At the r²SCAN+rVV10 level, the (0 1 0) face of CdZn2Se3 (Cc) shows a depth of the conduction band minimum below the vacuum level in semilocal DFT of 4.36 eV and an E_vac − E_VBM (semilocal DFT) of 5.92 eV.

According to r²SCAN+rVV10, the (0001) face of Ga2SnBr6 (R3) has a depth of the conduction band minimum below the vacuum level in semilocal DFT of 3.59 eV and an E_vac − E_VBM (semilocal DFT) of 6.24 eV.

At the r²SCAN level, the (1 0 1) face of weberite-type La3TaO7 (Cmcm) shows a depth of the conduction band minimum below the vacuum level in semilocal DFT of 2.05 eV and an E_vac − E_VBM (semilocal DFT) of 6.04 eV.

At the r²SCAN+rVV10 level, the (1 0 0) face of Ag2SnSe2S (Cmc2_1) shows a depth of the conduction band minimum below the vacuum level in semilocal DFT of 5.10 eV and an E_vac − E_VBM (semilocal DFT) of 5.42 eV.

According to r²SCAN+rVV10, the (001) surface of HgC4N2H14Cl4 (P21/c) has a depth of the conduction band minimum below the vacuum level in semilocal DFT of 4.06 eV and an E_vac − E_VBM (semilocal DFT) of 6.69 eV.

At the r²SCAN+rVV10 level, the (100) surface of Zn2VN3 (Cmc21) shows a depth of the conduction band minimum below the vacuum level in semilocal DFT of 4.10 eV and an E_vac − E_VBM (semilocal DFT) of 5.55 eV.

According to r²SCAN, the (1 0 0) face of YAlN2 (Pna2_1) has a depth of the conduction band minimum below the vacuum level in semilocal DFT of 0.80 eV and an E_vac − E_VBM (semilocal DFT) of 3.57 eV.

According to r²SCAN+rVV10, the (0 0 1) face of Cu2MgSnTe4 (I-42m) has a depth of the conduction band minimum below the vacuum level in semilocal DFT of 4.38 eV and an E_vac − E_VBM (semilocal DFT) of 4.78 eV.

According to r²SCAN+rVV10, the (010) surface of AgPtAsS2 (Cmc21) has a depth of the conduction band minimum below the vacuum level in semilocal DFT of 4.26 eV and an E_vac − E_VBM (semilocal DFT) of 4.48 eV.

At the r²SCAN+rVV10 level, the (100) surface of Y4TiSi2O9F6 (Cmcm) shows a depth of the conduction band minimum below the vacuum level in semilocal DFT of 4.14 eV and an E_vac − E_VBM (semilocal DFT) of 7.44 eV.

At the r²SCAN+rVV10 level, the (1 1 0) face of CuNbO3 (C2/m) shows a depth of the conduction band minimum below the vacuum level in semilocal DFT of 5.09 eV and an E_vac − E_VBM (semilocal DFT) of 6.36 eV.

According to r²SCAN+rVV10, the (110) surface of chalcopyrite CuGaSe2 (I-42d) has a depth of the conduction band minimum below the vacuum level in semilocal DFT of 4.48 eV and an E_vac − E_VBM (semilocal DFT) of 5.08 eV. Experiment gives CuGaSe2 (I-42d) an electron affinity of 4 eV.